1. FrCrN2 (No. 227), Cr-site Mo, site fraction 1/8: DFT-HSE06 average DOS within approximately ±0.4 eV of the Fermi level 0.314 states/eV per atom
2. Ba3MgGe2 (No. 72), (100) surface plane, 11.5 Å slab: r2SCAN+D3(BJ) surface energy per unit area 0.8 J/m^2
3. BaCu4P2 (No. 166), (10-11) surface plane, 6.9 Å slab: DFT-PBEsol (remark: doubtful: the cells may differ in a second way, such as a distortion that only some of them made, so their differences needn't come from the stated change) work function φ 1.6 eV
4. BrCl (No. 63): r2SCAN+D3(BJ) lattice parameter a 6.459 Å, length of lattice vector b 4.609 Å, length of lattice vector c 7.700 Å
5. Hf2TaSe6, neutral missing Se atom in a sheet, 36 atoms/cell: DFT-HSE06 (remark: doubtful: the average over energy may be far from the value at the Fermi level itself, and can even change the other way) average DOS within approximately ±0.4 eV of the Fermi level 0.348 states/eV per atom
6. Ga2AlBP4 (No. 156): DFT-r2SCAN lattice parameter a 3.693 Å, length of lattice vector c 12.33 Å
7. K2FeO6I (No. 225), neutral He interstitial, 40-atom supercell, elemental reference states: DFT-HSE06 (remark: not the ground state; doubtful: it includes the strain energy of another functional's geometry) formation energy E_f 1.8 eV
8. Ca4MgTeS4 (Immm): mBEEF (remark: doubtful: the cell and its end members may not have kept one structure) excess enthalpy over a mechanical mixture of Immm Ca4MgS5 and Immm Ca4MgTe5 48.50 meV per atom
9. Ga5NPAs3 (Imm2): r2SCAN+D3(BJ)-ATM (remark: doubtful: it includes the strain energy of another functional's geometry) formation enthalpy -0.3 eV atom⁻¹
10. KICl2 (C2/c), neutral I vacancy, 32-atom cell: WC (remark: doubtful: the moment doesn't fit the electron count, so bands are partly filled on this k-mesh) net magnetic moment of the simulation cell (spin only) 0.599 μB, largest local spin magnetic moment μ_spin 0.171 μB
11. PdAl (P213), Hf substituting for Pd, 1 in 16: DFT-r2SCAN average DOS within approximately ±0.4 eV of the Fermi level 0.239 states/eV per atom
12. CaY3 (No. 194), (10-11) surface plane, 8.5 Å slab: DFT-PBEsol surface energy per unit area 1.0 J/m^2
13. HfZrGe2 (No. 26), (010) surface plane, 10.7 Å slab: DFT-r2SCAN surface energy per unit area 2.2 J/m^2
14. CdZnO2 (No. 122), neutral O interstitial, 32 atoms/cell: N12-SX calculated widest gap in the density of states around EF 1.751 eV, calculated E_LUMO − E_HOMO 1.751 eV
15. RuNi2Al3 (No. 123): rMS-RPBEl average DOS within approximately ±0.2 eV of the Fermi level 0.338 states/eV per atom
16. Ca3TaN3 (Cmcm), neutral Ar interstitial, 28-atom cell: DD-r2SCANH+SOC calculated widest gap in the density of states around EF 1.385 eV, calculated E_LUMO − E_HOMO 1.385 eV